Relaxed structures from a DFT study of these cases:
- a Si vacancy with added H near the interface of nitrided SiO2 on 4H-SiC(11-20)
- a Si vacancy near the interface of nitrided SiO2 on 4H-SiC(11-20)

They can include metastable forms and reference structures, such as a clean host or a free molecule. Learned potentials proposed many of the starting structures, and made any amorphous part.

A periodic cell (C68H5N12O60Si106, charge +2, net moment 1 μB), relaxed in r2SCAN:
251
Lattice="10.6618 0 0 0 10.0772 0 0.2082 1.0451 27.3764" pbc="T T T"
Si 2.646 0.167 0.595
C 2.738 2.124 0.566
Si 0.963 2.873 0.631
Si 8.031 0.391 0.722
Si 9.966 5.38 0.673
Si 6.208 7.809 0.706
C 6.317 9.681 0.705
Si 6.282 2.845 0.776
Si 4.602 5.278 0.774
Si 0.948 7.837 0.767
N 7.866 2.141 0.913
N 0.889 4.635 0.856
N 6.225 4.596 0.9
N 4.638 7.029 0.917
N 10.024 7.128 0.903
N 1.019 9.598 0.858
C 0.056 2.119 2.137
C 8.949 4.659 2.124
C 3.632 9.65 2.134
Si 0.088 0.231 2.168
Si 5.389 0.255 2.197
C 5.362 2.137 2.248
Si 3.597 2.735 2.198
Si 8.927 2.769 2.169
C 3.597 4.633 2.224
Si 1.835 5.265 2.198
Si 7.18 5.276 2.191
C 1.888 7.145 2.223
C 7.218 7.163 2.156
Si 3.658 7.745 2.207
Si 8.993 7.791 2.175
C 8.976 9.691 2.161
Si 2.734 0.208 3.707
Si 8.084 0.238 3.727
C 2.709 2.107 3.734
Si 0.934 2.742 3.717
Si 9.837 5.272 3.716
Si 0.972 7.784 3.749
Si 6.313 7.788 3.727
C 0.953 9.676 3.747
C 6.301 9.679 3.736
C 8.079 2.139 3.753
Si 6.287 2.756 3.757
C 0.95 4.634 3.752
C 6.299 4.649 3.761
Si 4.51 5.264 3.757
C 4.533 7.164 3.775
C 9.846 7.172 3.751
Si 0.076 0.228 5.277
Si 5.407 0.227 5.268
C 0.066 2.121 5.282
C 5.396 2.12 5.295
Si 3.615 2.738 5.271
Si 8.955 2.749 5.28
C 3.62 4.628 5.3
C 8.955 4.638 5.275
Si 1.843 5.261 5.279
Si 7.181 5.268 5.279
C 1.86 7.158 5.294
C 7.193 7.164 5.286
Si 3.635 7.785 5.288
Si 8.968 7.789 5.275
C 3.629 9.673 5.276
C 8.96 9.676 5.282
C 2.732 2.12 6.833
C 8.062 2.121 6.83
Si 0.956 2.744 6.812
Si 6.285 2.742 6.816
C 0.96 4.632 6.832
C 6.289 4.632 6.827
Si 4.513 5.261 6.823
Si 9.85 5.264 6.802
C 4.524 7.159 6.846
C 9.861 7.158 6.82
Si 0.974 7.785 6.815
Si 6.294 7.789 6.804
C 0.963 9.672 6.837
C 6.291 9.672 6.827
Si 2.736 10.305 6.812
Si 8.07 10.306 6.807
Si 7.186 5.253 8.336
Si 8.978 7.786 8.33
Si 5.395 10.296 8.35
C 0.066 2.119 8.367
C 5.394 2.116 8.369
Si 3.616 2.743 8.366
Si 8.951 2.737 8.354
C 3.625 4.635 8.38
C 8.957 4.626 8.355
Si 1.849 5.262 8.355
C 7.205 7.147 8.358
C 1.868 7.158 8.369
Si 3.64 7.792 8.366
C 3.621 9.676 8.381
C 8.957 9.67 8.36
Si 0.071 10.305 8.364
Si 6.311 7.785 9.845
C 2.72 2.132 9.933
C 8.051 2.112 9.907
Si 0.938 2.738 9.903
Si 6.278 2.73 9.893
C 0.96 4.63 9.908
C 6.287 4.639 9.889
Si 9.851 5.247 9.874
Si 4.512 5.266 9.9
C 9.865 7.143 9.872
Si 0.991 7.791 9.89
C 6.296 9.65 9.915
C 0.95 9.675 9.935
Si 2.728 10.313 9.915
Si 8.064 10.298 9.883
C 4.556 7.163 9.952
C 5.386 2.109 11.437
C 8.953 4.62 11.432
Si 1.837 5.273 11.429
Si 7.201 5.262 11.385
C 1.884 7.179 11.435
Si 9.006 7.766 11.375
C 8.904 9.644 11.438
Si 5.399 10.263 11.446
C 10.698 2.112 11.452
Si 8.912 2.714 11.452
Si 3.6 2.754 11.467
C 3.626 4.67 11.475
Si 3.679 7.825 11.479
C 3.604 9.701 11.478
Si 10.712 10.288 11.478
Si 4.555 5.383 12.939
C 9.86 7.17 12.939
C 7.984 2.094 13.026
Si 0.863 2.716 13.026
Si 6.243 2.76 12.959
C 0.929 4.627 12.985
C 6.268 4.675 12.956
Si 9.827 5.281 12.951
Si 0.995 7.816 12.958
C 6.249 9.519 13.014
Si 2.697 10.34 13.027
Si 8.02 10.253 13.004
C 2.653 2.161 13.058
C 4.712 7.292 13.086
C 0.936 9.691 13.092
C 6.103 7.987 13.301
N 7.162 7.275 13.999
N 2.041 7.127 14.213
N 10.537 2.029 14.338
N 5.235 2.141 14.264
Si 8.832 7.88 14.349
N 8.985 9.607 14.332
N 3.52 4.676 14.378
Si 1.774 5.434 14.412
Si 7.173 5.474 14.361
Si 5.349 10.439 14.415
Si 3.643 2.796 14.484
Si 8.934 2.773 14.531
C 8.921 4.707 14.51
Si 3.604 7.864 14.519
C 3.631 9.717 14.528
Si 10.574 10.345 14.585
H 3.954 4.986 15.266
H 3.115 10.062 15.434
O 6.369 10.114 15.601
O 6.371 5.109 15.72
O 0.811 5.268 15.716
O 9.4 7.13 15.693
H 8.352 2.303 15.804
Si 9.846 5.549 15.914
O 4.16 7.288 15.928
O 3.155 2.543 16.016
O 0.419 9.894 16.081
O 4.173 4.688 17.054
Si 5.763 5.095 17.214
Si 6.387 10.015 17.194
O 9.45 5.11 17.405
Si 3.342 3.338 17.454
Si 4.61 7.607 17.467
O 5.097 9.134 17.597
O 7.754 9.328 17.618
Si 0.524 9.986 17.731
O 6.381 1.421 17.767
O 5.824 6.586 17.802
O 0.407 1.471 18.088
O 1.899 3.608 18.072
O 6.459 4 18.145
O 1.951 9.44 18.257
O 4.251 2.581 18.548
O 3.387 7.33 18.467
O 10.069 9.163 18.571
Si 5.87 2.598 18.717
Si 0.924 2.687 19.008
Si 9.825 5.051 18.992
Si 8.52 9.291 19.043
O 0.394 6.063 19.301
O 10.282 3.554 19.386
Si 2.721 8.515 19.359
O 7.872 8.038 19.819
O 8.575 5.505 19.914
O 8.275 10.617 19.943
O 3.942 9.301 20.052
O 6.375 2.399 20.21
O 1.785 2.188 20.267
O 1.754 7.918 20.502
Si 0.635 6.788 20.746
Si 8.408 6.874 20.798
Si 7.222 1.236 20.974
O 9.881 7.408 21.237
O 6.135 10.187 21.413
Si 4.556 9.795 21.466
Si 2.337 1.85 21.743
O 3.736 1.061 21.789
O 1.02 5.698 21.879
O 8.061 1.965 22.145
O 7.444 6.632 22.052
O 1.177 0.971 22.46
O 4.315 8.609 22.532
O 2.642 3.178 22.618
O 9.688 4.107 22.649
O 7.005 4.221 22.955
Si 8.33 3.284 23.063
Si 0.183 5.152 23.166
Si 6.829 5.796 23.316
O 5.294 6.314 23.564
Si 4.947 7.896 23.838
O 10.172 6.367 23.962
O 6.404 8.541 24.048
Si 1.022 10.845 24.061
Si 2.32 3.398 24.191
O 1.218 4.561 24.246
O 10.134 10.72 24.425
O 1.913 9.593 24.52
O 8.592 2.795 24.591
O 7.686 5.989 24.685
O 1.644 2.065 24.809
O 7.564 10.528 25.032
O 3.611 3.736 25.086
Si 9.101 6.662 25.115
O 4.018 8.233 25.132
O 8.896 8.263 25.054
Si 8.904 1.332 25.198
Si 7.439 8.936 25.196
Si 2.857 9.177 25.762
Si 4.057 3.985 26.612
O 9.551 6.119 26.576
O 6.911 8.389 26.62
O 3.403 10.491 26.615
O 9.194 1.306 26.786
O 5.608 3.464 26.831
H 0.421 3.605 26.78
O 4.124 5.613 26.848
O 1.903 8.366 26.794
H 5.986 11.074 27.191

A periodic cell (C68H5N12O60Si106, charge +2, net moment 1 μB), relaxed in r2SCAN:
251
Lattice="10.6618 0 0 0 10.0772 0 0.2082 1.0451 27.3764" pbc="T T T"
Si 2.638 0.168 0.589
C 2.729 2.127 0.561
Si 0.954 2.876 0.627
Si 8.021 0.396 0.717
Si 9.955 5.382 0.67
Si 6.198 7.813 0.702
C 6.307 9.686 0.702
Si 6.273 2.849 0.774
Si 4.592 5.282 0.769
Si 0.94 7.838 0.762
N 7.857 2.146 0.913
N 0.879 4.638 0.854
N 6.215 4.601 0.899
N 4.628 7.033 0.914
N 10.016 7.131 0.901
N 1.01 9.601 0.854
C 0.047 2.123 2.135
C 8.94 4.663 2.124
C 3.622 9.655 2.131
Si 0.078 0.235 2.163
Si 5.378 0.26 2.194
C 5.352 2.142 2.247
Si 3.587 2.74 2.193
Si 8.918 2.773 2.168
C 3.587 4.637 2.22
Si 1.825 5.269 2.194
Si 7.171 5.28 2.188
C 1.878 7.149 2.221
C 7.208 7.168 2.152
Si 3.648 7.749 2.202
Si 8.983 7.795 2.171
C 8.966 9.696 2.158
Si 2.723 0.214 3.702
Si 8.073 0.243 3.725
C 2.7 2.113 3.731
Si 0.924 2.747 3.714
Si 9.828 5.277 3.714
C 9.835 7.178 3.75
Si 0.961 7.789 3.745
Si 6.302 7.793 3.722
C 0.942 9.681 3.744
C 6.29 9.685 3.734
C 8.069 2.144 3.753
Si 6.277 2.761 3.754
C 0.94 4.639 3.75
C 6.29 4.655 3.76
Si 4.5 5.269 3.752
C 4.522 7.17 3.771
Si 0.064 0.234 5.274
Si 5.395 0.234 5.264
C 0.056 2.127 5.281
C 5.386 2.127 5.294
Si 3.605 2.745 5.267
Si 8.945 2.754 5.28
C 3.611 4.635 5.295
C 8.946 4.643 5.275
Si 1.834 5.266 5.275
Si 7.172 5.274 5.277
C 1.848 7.164 5.292
C 7.182 7.17 5.279
Si 3.624 7.792 5.282
Si 8.957 7.794 5.273
C 3.617 9.68 5.272
C 8.948 9.681 5.282
C 2.723 2.129 6.83
C 8.052 2.127 6.834
Si 0.945 2.75 6.81
Si 6.277 2.75 6.815
C 0.952 4.638 6.83
C 6.281 4.64 6.828
Si 4.505 5.269 6.816
Si 9.841 5.269 6.803
C 4.513 7.168 6.839
C 9.846 7.164 6.821
Si 0.96 7.79 6.811
Si 6.285 7.793 6.794
C 0.949 9.678 6.835
C 6.279 9.679 6.826
Si 2.723 10.313 6.805
Si 8.057 10.312 6.808
Si 7.18 5.262 8.338
C 7.184 7.162 8.347
Si 8.963 7.788 8.333
Si 5.383 10.311 8.344
C 5.385 2.125 8.37
C 10.718 2.124 8.367
Si 8.943 2.741 8.359
Si 3.607 2.757 8.361
C 3.623 4.646 8.372
C 8.951 4.632 8.36
Si 1.843 5.266 8.352
C 1.857 7.164 8.362
Si 3.623 7.799 8.355
C 3.606 9.686 8.376
C 8.94 9.673 8.366
Si 10.716 10.31 8.361
Si 6.293 7.791 9.829
C 8.043 2.111 9.917
C 2.715 2.15 9.93
Si 0.929 2.743 9.905
Si 6.274 2.747 9.886
C 0.961 4.631 9.907
C 6.289 4.644 9.895
Si 9.849 5.242 9.884
Si 4.51 5.275 9.895
C 9.86 7.144 9.875
C 4.537 7.178 9.944
Si 0.97 7.789 9.874
C 0.929 9.677 9.931
C 6.274 9.663 9.925
Si 2.696 10.336 9.896
Si 8.052 10.301 9.894
N 7.312 7.07 11.248
C 5.386 2.159 11.45
C 8.949 4.6 11.445
Si 7.203 5.213 11.396
Si 1.851 5.258 11.434
C 1.852 7.17 11.428
Si 9.036 7.767 11.389
Si 3.588 7.861 11.41
Si 5.324 10.348 11.39
C 10.697 2.104 11.455
Si 8.913 2.694 11.469
Si 3.588 2.788 11.475
C 3.66 4.699 11.462
C 8.894 9.632 11.454
C 3.567 9.727 11.465
Si 10.696 10.286 11.485
H 6.83 7.417 12.135
C 9.861 7.114 12.934
Si 0.875 2.7 13.03
Si 6.267 2.795 13.003
C 0.96 4.613 12.983
C 6.342 4.753 13.013
Si 9.873 5.227 12.96
Si 4.555 5.358 13.011
Si 0.978 7.782 12.974
C 6.133 9.572 13.017
Si 8.03 10.191 13.048
Si 2.657 10.369 13.024
C 7.987 2.053 13.061
C 2.662 2.172 13.056
C 4.604 7.38 13.082
C 5.736 8.22 13.053
C 0.916 9.658 13.085
N 2.011 7.114 14.238
N 10.551 1.948 14.327
N 5.221 2.201 14.279
N 3.544 4.693 14.296
Si 1.913 5.373 14.415
N 8.96 9.464 14.36
Si 3.637 2.936 14.483
Si 7.379 5.471 14.485
Si 8.907 7.666 14.464
C 3.561 9.771 14.548
Si 5.251 10.533 14.459
Si 8.981 2.711 14.563
C 9.061 4.61 14.56
Si 3.502 7.921 14.588
Si 10.559 10.27 14.591
H 3.02 10.158 15.422
O 6.333 10.12 15.562
O 0.993 5.114 15.742
O 9.751 7.053 15.743
H 8.393 2.232 15.83
O 6.474 5.12 15.772
O 4.167 7.373 15.941
O 3.136 2.595 15.995
Si 10.053 5.436 15.954
O 0.42 9.86 16.086
O 4.183 4.73 17.1
Si 5.761 5.116 17.222
Si 6.412 10.043 17.169
Si 3.355 3.377 17.435
O 9.585 4.998 17.423
Si 4.636 7.644 17.485
O 5.13 9.175 17.62
O 7.778 9.334 17.572
O 6.447 1.459 17.712
Si 0.533 9.977 17.734
O 5.851 6.623 17.783
O 0.424 1.465 18.085
O 1.924 3.605 18.108
O 6.46 4.03 18.173
O 1.96 9.432 18.252
O 4.271 2.548 18.482
O 3.429 7.358 18.5
O 10.077 9.154 18.57
Si 5.882 2.604 18.684
Si 0.972 2.656 19.027
Si 9.894 5.004 19.025
Si 8.522 9.274 19.015
O 0.442 6.044 19.325
Si 2.732 8.535 19.374
O 10.347 3.52 19.474
O 7.881 8.006 19.772
O 8.616 5.481 19.898
O 8.262 10.591 19.922
O 3.93 9.356 20.069
O 6.36 2.364 20.183
O 1.849 2.113 20.259
O 1.763 7.936 20.514
Si 0.654 6.795 20.758
Si 8.422 6.855 20.768
Si 7.223 1.223 20.957
O 9.885 7.404 21.224
O 6.148 10.176 21.432
Si 4.567 9.798 21.489
Si 2.356 1.828 21.76
O 3.761 1.056 21.876
O 1.04 5.72 21.905
O 7.448 6.619 22.02
O 8.075 1.969 22.11
O 1.178 0.96 22.464
O 4.32 8.584 22.523
O 2.621 3.179 22.614
O 9.693 4.121 22.645
O 7.009 4.214 22.936
Si 8.338 3.281 23.04
Si 0.189 5.159 23.173
Si 6.837 5.789 23.291
O 5.302 6.302 23.554
Si 4.948 7.881 23.834
O 10.183 6.376 23.972
O 6.403 8.531 24.046
Si 1.021 10.836 24.063
Si 2.311 3.392 24.19
O 1.209 4.553 24.26
O 10.133 10.709 24.43
O 1.911 9.583 24.522
O 8.594 2.786 24.568
O 7.693 5.985 24.662
O 1.645 2.056 24.811
O 7.558 10.526 25.026
O 3.606 3.733 25.081
Si 9.098 6.662 25.111
O 4.018 8.223 25.129
O 8.891 8.262 25.06
Si 8.899 1.329 25.188
Si 7.434 8.935 25.193
Si 2.857 9.168 25.76
Si 4.05 3.987 26.606
O 9.536 6.117 26.578
O 6.901 8.392 26.617
O 3.399 10.485 26.615
O 9.181 1.314 26.779
O 5.601 3.467 26.83
H 0.409 3.607 26.778
O 4.115 5.615 26.844
O 1.901 8.362 26.796
H 5.975 11.078 27.188

A periodic cell (C68H5N12O60Si106, charge +2, net moment 1 μB), relaxed in r2SCAN:
251
Lattice="10.6618 0 0 0 10.0772 0 0.2082 1.0451 27.3764" pbc="T T T"
Si 2.629 0.175 0.593
C 2.72 2.135 0.562
Si 0.945 2.885 0.63
Si 8.011 0.405 0.721
Si 9.946 5.39 0.673
Si 6.189 7.821 0.705
C 6.297 9.694 0.704
Si 6.264 2.858 0.778
Si 4.583 5.29 0.772
Si 0.929 7.847 0.766
N 7.849 2.154 0.913
N 0.87 4.647 0.854
N 6.206 4.61 0.9
N 4.618 7.042 0.913
N 10.005 7.14 0.902
N 1 9.609 0.855
C 0.038 2.132 2.136
C 8.93 4.672 2.125
C 3.613 9.664 2.132
Si 0.069 0.244 2.166
Si 5.37 0.268 2.197
C 5.344 2.151 2.248
Si 3.578 2.749 2.196
Si 8.909 2.782 2.171
C 3.578 4.646 2.221
Si 1.815 5.278 2.197
Si 7.161 5.29 2.192
C 1.868 7.158 2.223
C 7.198 7.176 2.154
Si 3.639 7.758 2.205
Si 8.973 7.804 2.175
C 8.957 9.705 2.16
Si 2.714 0.223 3.705
Si 8.064 0.252 3.729
C 2.691 2.122 3.732
Si 0.915 2.756 3.716
Si 9.818 5.287 3.718
Si 0.951 7.798 3.748
Si 6.293 7.802 3.726
C 0.933 9.69 3.746
C 6.281 9.694 3.735
C 8.06 2.154 3.755
Si 6.268 2.771 3.758
C 0.931 4.648 3.751
C 6.28 4.664 3.762
Si 4.49 5.278 3.755
C 4.512 7.179 3.772
C 9.825 7.187 3.752
Si 0.054 0.243 5.277
Si 5.387 0.244 5.268
C 0.047 2.137 5.282
C 5.377 2.138 5.296
Si 3.596 2.755 5.269
Si 8.936 2.764 5.283
C 3.601 4.645 5.296
C 8.936 4.653 5.278
Si 1.824 5.277 5.278
Si 7.162 5.286 5.282
C 1.837 7.174 5.293
C 7.171 7.18 5.28
Si 3.614 7.801 5.285
Si 8.946 7.803 5.278
C 3.607 9.69 5.273
C 8.939 9.691 5.286
C 2.714 2.138 6.831
C 8.044 2.137 6.836
Si 0.937 2.76 6.811
Si 6.267 2.762 6.819
C 0.942 4.648 6.831
C 6.272 4.651 6.833
Si 4.496 5.281 6.819
Si 9.83 5.28 6.807
C 4.502 7.178 6.838
C 9.835 7.175 6.826
Si 0.95 7.799 6.815
Si 6.276 7.803 6.803
C 0.94 9.688 6.837
C 6.269 9.69 6.826
Si 2.715 10.322 6.808
Si 8.046 10.322 6.813
Si 7.168 5.283 8.347
C 7.166 7.178 8.349
Si 8.945 7.793 8.342
Si 5.379 10.317 8.349
C 5.379 2.136 8.373
C 10.709 2.134 8.367
Si 3.602 2.768 8.36
Si 8.934 2.755 8.359
C 8.94 4.643 8.364
C 3.612 4.656 8.374
Si 1.834 5.278 8.352
C 1.846 7.175 8.364
Si 3.619 7.806 8.36
C 3.598 9.696 8.376
C 8.931 9.682 8.374
Si 10.705 10.32 8.362
C 8.035 2.122 9.918
C 2.708 2.159 9.929
Si 0.924 2.755 9.899
Si 6.266 2.772 9.887
C 0.95 4.641 9.908
C 6.281 4.663 9.908
Si 4.507 5.291 9.893
Si 9.836 5.261 9.886
C 4.529 7.188 9.936
C 9.846 7.159 9.887
Si 0.95 7.795 9.875
Si 6.312 7.776 9.891
C 0.92 9.686 9.934
C 6.267 9.669 9.922
Si 2.689 10.343 9.894
Si 8.036 10.31 9.895
N 7.28 7.092 11.255
C 5.379 2.167 11.444
Si 1.85 5.27 11.424
Si 7.184 5.312 11.407
C 1.84 7.178 11.421
Si 8.936 7.74 11.391
Si 3.591 7.854 11.408
Si 5.321 10.348 11.382
C 10.688 2.112 11.454
Si 8.905 2.719 11.456
Si 3.589 2.798 11.466
C 8.931 4.618 11.451
C 3.655 4.708 11.466
C 8.895 9.629 11.471
C 3.557 9.728 11.458
Si 10.685 10.293 11.475
Si 9.871 5.218 12.948
C 9.85 7.117 12.935
Si 0.887 2.712 13.008
Si 6.259 2.8 12.988
C 0.962 4.617 12.979
C 6.34 4.742 13.026
Si 4.561 5.357 13.014
C 4.632 7.36 13.02
Si 0.977 7.767 12.965
C 6.142 9.557 12.967
Si 7.976 10.211 12.977
Si 2.667 10.364 13.01
C 7.982 2.052 13.055
C 2.663 2.166 13.053
C 5.796 8.17 13.09
C 0.91 9.649 13.088
N 2.037 7.103 14.22
N 10.569 1.951 14.323
N 5.228 2.17 14.269
N 3.551 4.674 14.3
Si 1.926 5.361 14.406
N 8.914 9.461 14.43
Si 5.27 10.502 14.426
Si 8.988 2.699 14.546
Si 3.643 2.917 14.479
Si 7.371 5.422 14.488
Si 8.87 7.508 14.451
Si 3.541 7.896 14.547
C 3.58 9.748 14.53
C 9.067 4.583 14.564
Si 10.65 10.303 14.586
H 8.398 9.736 15.275
H 3.054 10.123 15.417
O 6.356 10.103 15.555
O 1.008 5.101 15.738
H 8.418 2.179 15.811
O 6.491 5.106 15.8
O 9.753 7.016 15.754
O 4.197 7.358 15.913
O 3.143 2.579 15.997
Si 10.067 5.396 15.96
O 0.402 9.873 16.099
O 4.177 4.724 17.102
Si 5.754 5.109 17.235
Si 6.379 10.048 17.173
Si 3.344 3.372 17.43
O 9.596 4.956 17.427
Si 4.621 7.63 17.465
O 7.775 9.363 17.547
O 5.111 9.167 17.607
O 6.409 1.464 17.707
O 5.836 6.619 17.794
Si 0.53 9.991 17.753
O 0.401 1.474 18.099
O 1.91 3.601 18.1
O 6.444 4.028 18.198
O 1.959 9.454 18.264
O 4.247 2.551 18.496
O 3.398 7.36 18.464
O 10.065 9.153 18.558
Si 5.855 2.604 18.699
Si 0.969 2.661 19.039
Si 9.892 4.999 19.03
Si 8.511 9.277 19.006
O 0.431 6.052 19.316
Si 2.731 8.533 19.369
O 10.351 3.525 19.504
O 7.865 8.002 19.743
O 8.606 5.483 19.888
O 8.246 10.589 19.912
O 3.944 9.328 20.064
O 6.338 2.346 20.191
O 1.853 2.11 20.259
O 1.754 7.94 20.503
Si 0.64 6.803 20.75
Si 8.407 6.859 20.756
Si 7.213 1.216 20.964
O 9.869 7.418 21.203
O 6.149 10.16 21.438
Si 4.566 9.782 21.491
Si 2.357 1.824 21.763
O 3.758 1.043 21.862
O 1.024 5.728 21.896
O 7.434 6.626 22.007
O 8.072 1.97 22.104
O 1.175 0.962 22.465
O 4.311 8.574 22.526
O 2.632 3.174 22.614
O 9.688 4.124 22.64
O 7.006 4.219 22.922
Si 8.333 3.284 23.037
Si 0.181 5.164 23.17
Si 6.831 5.793 23.285
O 5.297 6.301 23.555
Si 4.939 7.878 23.843
O 10.178 6.381 23.968
O 6.393 8.531 24.048
Si 1.016 10.841 24.067
Si 2.313 3.396 24.19
O 1.212 4.559 24.246
O 10.127 10.717 24.429
O 1.908 9.589 24.522
O 8.585 2.79 24.563
O 7.692 5.987 24.652
O 1.639 2.064 24.809
O 7.551 10.53 25.016
O 3.603 3.74 25.083
Si 9.094 6.668 25.111
O 4.008 8.225 25.132
O 8.882 8.267 25.054
Si 8.891 1.334 25.19
Si 7.425 8.94 25.195
Si 2.849 9.174 25.766
Si 4.043 3.995 26.611
O 9.53 6.125 26.576
O 6.894 8.401 26.619
O 3.39 10.493 26.616
O 9.168 1.32 26.779
O 5.594 3.475 26.831
H 0.403 3.616 26.779
O 4.108 5.623 26.844
O 1.888 8.37 26.796
H 5.966 11.087 27.19
